Calculated properties

| compound | space group | theory | formation energy per atom [eV/atom] |
|---|---|---|---|
| Ca1 Ga4 | C2/m | r²SCAN | -0.42 |